Simulation summary

When SrMg2Pt(11-20) in R3m (slab thickness = 6.9 Å) is calculated with DFT (PBEsol), the work function is 2.85 eV. We ran HSE06 hybrid DFT on the (001) surface of CuPtSb in Cmce (12.9 Å film) and found that its work function is 4.75 eV.